First-principles data

At the r2SCAN-D4//ωB97X-D3(BJ) level, the gas-phase dissociative electron attachment e⁻ + Rh(allyl)(CO) → Rh(CO)⁻ + allyl (remark: not checked against measurements) shows a minimum energy thermochemically required for the reaction at 0 K of 1.50 eV.
At the r2SCAN-D4//ωB97X-D3(BJ) level, the gas-phase ion-pair formation e⁻ + WF4Cl → WF4⁺ + Cl⁻ + e⁻ (remark: not checked against measurements) shows a minimum energy thermochemically required for the reaction at 0 K of 8.62 eV.
At the CCSD(T)//ωB97X-D3(BJ) level, the gas-phase dissociative ionization e⁻ + AlMe2(CF3) → AlMe(CF3) + CH3⁺ + 2 e⁻ (remark: not checked against measurements) shows a minimum energy thermochemically required for the reaction at 0 K of 13.39 eV.
At the CCSD(T)//ωB97X-D3(BJ) level, dissociative electron attachment to gas-phase S(NH₂)₂ forming NH₂⁻ and H₂NS (remark: not checked against measurements) shows a minimum energy thermochemically required for the reaction at 0 K of 1.77 eV.
At the CCSD(T)//ωB97X-D3(BJ) level, the gas-phase dissociative electron attachment e⁻ + Sb(vinyl)3 → Sb(vinyl)2⁻ + C2H3 (remark: not checked against measurements) shows a minimum energy thermochemically required for the reaction at 0 K of 1.38 eV.
According to B2GP-PLYP-D3(BJ)//ωB97X-D3(BJ), the gas-phase dissociative ionization e⁻ + Ru(dmbd) → Ru⁺ + dmbd + 2 e⁻ (dmbd: 2,3-dimethylbutadiene) (remark: not checked against measurements; an atom's spin-orbit lowering may be too small) has a minimum energy thermochemically required for the reaction at 0 K of 9.84 eV.
According to ωB97M-V//ωB97X-D3(BJ), the gas-phase dissociative ionization e⁻ + Si(nBu)Cl3 → Si(nBu)Cl2 + Cl⁺ + 2 e⁻ (remark: not checked against measurements) has a minimum energy thermochemically required for the reaction at 0 K of 17.87 eV.
At the ωB97M-V//ωB97X-D3(BJ) level, the gas-phase ion-pair formation e⁻ + HfCl(NMe2)2 → Hf(NMe2)2⁺ + Cl⁻ + e⁻ (remark: not checked against measurements) shows a minimum energy thermochemically required for the reaction at 0 K of 7.43 eV.
At the B2GP-PLYP-D3(BJ)//ωB97X-D3(BJ) level, the gas-phase dissociative ionization e⁻ + InMe2F → InMeF + CH3⁺ + 2 e⁻ (remark: not checked against measurements) shows a minimum energy thermochemically required for the reaction at 0 K of 12.36 eV.
According to PBE0-D3(BJ)//ωB97X-D3(BJ), the gas-phase dissociative electron attachment e⁻ + ZrCl2(NMe2)2 → ZrCl2(NMe2) + NMe2⁻ (remark: not checked against measurements) has a minimum energy thermochemically required for the reaction at 0 K of 3.28 eV.
According to B2GP-PLYP-D3(BJ)//ωB97X-D3(BJ), the gas-phase dissociative ionization e⁻ + BMe(PH3) → B(PH3)⁺ + CH3 + 2 e⁻ (remark: not checked against measurements; a ground state's spin is unsure) has a minimum energy thermochemically required for the reaction at 0 K of 10.46 eV.
At the r2SCAN-D4//ωB97X-D3(BJ) level, the dissociative (e,2e) reaction of gas-phase ReOBr leading to neutral ReO and the Br⁺ ion (remark: not checked against measurements; a ground state's spin is unsure; lacks the spin-orbit correction) shows a minimum energy thermochemically required for the reaction at 0 K of 16.23 eV.
At the r2SCAN-D4//ωB97X-D3(BJ) level, Br-atom loss on electron ionization of gaseous BiBr₂ (products: BiBr⁺ + Br + 2 e⁻) (remark: not checked against measurements) shows a minimum energy thermochemically required for the reaction at 0 K of 10.46 eV.
At the ωB97M-V//ωB97X-D3(BJ) level, the gas-phase ion-pair dissociation e⁻ + WOS → WO⁺ + S⁻ + e⁻ (remark: not checked against measurements; a ground state's spin is unsure; spin-contaminated) shows a minimum energy thermochemically required for the reaction at 0 K of 10.57 eV.
According to r2SCAN-D4//ωB97X-D3(BJ), the gas-phase dissociative ionization e⁻ + GeMe(NMe2) → Ge(NMe2)⁺ + CH3 + 2 e⁻ (remark: not checked against measurements) has a minimum energy thermochemically required for the reaction at 0 K of 9.07 eV.
According to r2SCAN-D4//ωB97X-D3(BJ), the gas-phase dissociative ionization e⁻ + GaCl2(OMe) → GaCl(OMe)⁺ + Cl + 2 e⁻ (remark: not checked against measurements) has a minimum energy thermochemically required for the reaction at 0 K of 12.04 eV.